Calculated properties

Formula & Space group & Method & Electron effective mass [m_e] \\
\hline
monoclinic RuHF5 & C2/c & r2SCAN+rVV10 & 45.00 \\
orthorhombic GaAg2SbS4 & Pmn21 & DFT (r2SCAN) & 0.48 \\
monoclinic Be2(AsO4)(OH)·2H2O & P21/c & r2SCAN+rVV10 & 0.58 \\
cubic OsNaF6 & Fm-3m & DFT (r2SCAN) & 14.00 \\